First-principles data

1. TiNbCSn in P-6m2, hexagonal, neutral Sn vacancy (next to 6 Sn and 6 Ti), 32-atom simulation cell, with respect to the elemental phases: PBEsol (remark: doubtful) defect formation energy 2.04 eV
2. NaBa4CuC2O10 in I-42m, tetragonal, neutral Ba vacancy, 36-atom simulation cell, with respect to the elemental phases: PBEsol defect formation energy 7.75 eV
3. cesium iron oxide Cs4FeO3 in P-1, triclinic, neutral O vacancy (7-fold site), 32-atom simulation cell, with respect to the elemental phases: r²SCAN+rVV10 (remark: doubtful: it includes the strain energy of another functional's geometry) defect formation energy 5.05 eV
4. MgLa2Y in C2/m, neutral Y vacancy, 32-atom cell, from the pure elements: HSE06 (remark: doubtful: it includes the strain energy of another functional's geometry) defect formation energy 1.64 eV
5. BeO in Pm-3n, neutral O interstitial, 48-atom cell, O-rich: HSE06 defect formation energy 1.99 eV
6. langasite Ba3Fe3Si2TaO14, neutral Fe vacancy, 46-atom simulation cell, with respect to the elemental phases: r2SCAN (remark: not the ground state; doubtful: two programs disagree under PBEsol) defect formation energy 6.83 eV
7. CoPdNi2 in Cm, neutral Co-on-Pd antisite, 36-atom cell, from the pure elements: r2SCAN defect formation energy -0.16 eV
8. Mg-Pd compound Mg2Pd in I4_1/amd, tetragonal, neutral Pd vacancy, magnesium-rich, 48 atoms/cell: HSE06 (remark: doubtful: it includes the strain energy of another functional's geometry) defect formation energy 0.31 eV
9. palladium tin selenide Pd5SnSe2, neutral antisite Se on the Sn sublattice in a sheet, 32-atom simulation cell, with respect to the elemental phases: MS-PBEl (remark: doubtful: it includes the strain energy of another functional's geometry) defect formation energy 2.75 eV
10. InAlAsSb in R3m, neutral As interstitial, 28-atom cell, from the pure elements: optB88-vdW (remark: doubtful: it includes the strain energy of another functional's geometry) defect formation energy 2.89 eV
11. D022 MoNi3, neutral antisite Mo on the Ni sublattice (site 1 of 2), molybdenum-rich, 36 atoms/cell: HSE06 (remark: doubtful: it includes the strain energy of another functional's geometry) defect formation energy 0.75 eV
12. Ag2HgSnTe4 in I-42m, neutral Te vacancy, 32-atom cell, from the pure elements: r2SCAN defect formation energy 1.06 eV
13. strontium gold tin germanide Sr2Au3Sn4Ge in P-4m2, tetragonal, neutral antisite Ge on the Au sublattice (5-fold site), 30-atom simulation cell, with respect to the elemental phases: PBEsol defect formation energy 1.22 eV
14. Ga8Te3SeS4 in P1, triclinic, neutral Se interstitial, 32-atom simulation cell, with respect to the elemental phases: PBEsol+D3(BJ) (remark: doubtful: it includes the strain energy of another functional's geometry) defect formation energy 0.93 eV
15. magnesium zinc oxide Mg3Zn4O7 in Imm2, orthorhombic, neutral O vacancy (site 3 of 4), 28-atom simulation cell, with respect to the elemental phases: r2SCAN defect formation energy 4.66 eV
16. HfTiGe2O8 in Cm, neutral Ge vacancy (site 1 of 2), 36-atom cell, from the pure elements: HSE06 defect formation energy 11.58 eV
17. ScSbSeTe2 in P1, triclinic, neutral antisite Te on the Sb sublattice (site 2 of 3), 30-atom simulation cell, with respect to the elemental phases: HSE06+D3(BJ) (remark: doubtful: it includes the strain energy of another functional's geometry) defect formation energy 1.20 eV
18. hafnium tin platinum sulfide HfSnPtS6 in P3m1, trigonal, neutral antisite Hf on the Sn sublattice, 36-atom simulation cell, with respect to the elemental phases: r²SCAN+D3(BJ) defect formation energy -3.30 eV
19. SbSBr in C2/m, neutral Sb-on-S antisite, 36-atom cell, from the pure elements: HSE06+D3(BJ) (remark: doubtful: it includes the strain energy of another functional's geometry) defect formation energy 1.94 eV
20. Ga4Al4As7Sb in Cm, neutral Al vacancy (site 4 of 4), 32-atom cell, from the pure elements: HSE06 (remark: doubtful: it includes the strain energy of another functional's geometry) defect formation energy 4.38 eV
21. SrAu10Zn2 in P-1, neutral Au interstitial, 26-atom cell, from the pure elements: SOGGA11 (remark: doubtful: it includes the strain energy of another functional's geometry) defect formation energy 1.43 eV
22. Cs2CaSe2 in C2/c, neutral Cs vacancy, 30-atom cell, from the pure elements: HSE06 (remark: doubtful: it includes the strain energy of another functional's geometry) defect formation energy 3.32 eV
23. In2AsSb in P1, triclinic, neutral As vacancy (site 2 of 2), 32-atom simulation cell, with respect to the elemental phases: PET-OMat-S (machine-learned potential) defect formation energy 2.01 eV
24. Zr-Mo-In compound Zr4MoIn3 in P4/mmm, tetragonal, neutral Mo interstitial, 32-atom simulation cell, with respect to the elemental phases: r2SCAN defect formation energy 2.81 eV